Computed values

MgAg2GeSe4 (I-42m) / rSCAN (remark: doubtful: it includes the strain energy of another functional's geometry) / formation enthalpy: -0.5 eV atom⁻¹
ordered Mg0.25Zn0.75O (Pmc21), under +4.5% shear between [010] and [001] / DFT (PBEsol) / conduction-band effective mass: 0.21 m_e
Na2AgTlF6 (R3), ε_biax = -1% in the (11-20) plane / DFT (r2SCAN) / calculated band gap: 1.2 eV
NbW4S9Te (R3m) / r2SCAN+D3(BJ) / D(E) averaged from about 0.4 eV below to about 0.4 eV above EF: 0.171 states/eV per atom
ZrSnSi2O8 (I-4), ε_biax = +1.5% in the (001) plane / MS-B86bl / cell volume per atom: 10 Å³/atom
Ni6RhCo (P4/mmm) / PBEsol+DMFT / largest long-lived d-shell local moment in the paramagnetic state: 1.421 μB / instantaneous d-shell moment (maximum over sites): 1.800 μB / quasiparticle mass renormalization: 2.502
Mg3Zn3S4Se2 (P3m1), +2% [1-100] uniaxial strain / hybrid DFT (HSE06) / cell volume per atom: 23 Å³/atom
Sb3Ga3N5As (P3m1), +1% biaxial strain in the (0001) plane / optB88-vdW / D(E) averaged from about 0.4 eV below to about 0.4 eV above EF: 0.236 states/eV per atom